Computed values

* rhombohedral LaAlO3 [R-3c], Ag migration by the interstitial mechanism, path: the lowest for long-range travel, charge +2: PBEsol (remark: rough, as the host's stress is far from linear; the supercell may bias an open shell's anisotropy; depends on the cell's size; not checked against measurements) strain derivative of the migration barrier for biaxial strain in the (001) plane (tensile positive) -69 meV/%, minimum strain derivative of the migration barrier over orientations, uniaxial stress along [100] (tensile strain positive) -107 meV/%, highest change in migration barrier per unit tensile strain over all orientations, uniaxial stress along [100] 105 meV/%